Simulation summary

Compound & Space group & Theory & Remark & Result \\
\hline
BaGa2GeO6 & C2/c & DFT-r2SCAN & has imaginary modes & most negative phonon frequency -29 cm⁻¹; high-frequency edge of the phonon DOS 917 cm⁻¹; frequency of the highest longitudinal optical (LO) mode at the Γ point 917 cm⁻¹ \\
CuZn(SO4)2 & C2/m, No. 12 & DFT-r2SCAN & has imaginary modes & most negative phonon frequency -47 cm⁻¹; high-frequency edge of the phonon DOS 1237 cm⁻¹; frequency of the highest longitudinal optical (LO) mode at the Γ point 1237 cm⁻¹ \\
CsCu2Br3 & Cmcm, No. 63 & r2SCAN+rVV10 & has imaginary modes & most negative phonon frequency -45 cm⁻¹; high-frequency edge of the phonon DOS 194 cm⁻¹; frequency of the highest longitudinal optical (LO) mode at the Γ point 194 cm⁻¹ \\
SrSnSeS & Pmm2 & r2SCAN+rVV10 & has imaginary modes & most negative phonon frequency -57 cm⁻¹; high-frequency edge of the phonon DOS 242 cm⁻¹; frequency of the highest longitudinal optical (LO) mode at the Γ point 231 cm⁻¹ \\
BaLa2F8 & C2/m & DFT-r2SCAN & has imaginary modes & most negative phonon frequency -47 cm⁻¹; high-frequency edge of the phonon DOS 462 cm⁻¹; frequency of the highest longitudinal optical (LO) mode at the Γ point 462 cm⁻¹ \\
AgBi2VO6 & R3, No. 146 & DFT-r2SCAN & has imaginary modes & most negative phonon frequency -42 cm⁻¹; high-frequency edge of the phonon DOS 741 cm⁻¹; frequency of the highest longitudinal optical (LO) mode at the Γ point 740 cm⁻¹ \\
cadmium phosphinate (Cd(H2PO2)2) & C2/c, No. 15 & r2SCAN+rVV10 & has imaginary modes & most negative phonon frequency -20 cm⁻¹; high-frequency edge of the phonon DOS 2442 cm⁻¹ \\
BaZrSiO5 & C2/c, No. 15 & DFT-r2SCAN & has imaginary modes & most negative phonon frequency -42 cm⁻¹; high-frequency edge of the phonon DOS 964 cm⁻¹; frequency of the highest longitudinal optical (LO) mode at the Γ point 952 cm⁻¹ \\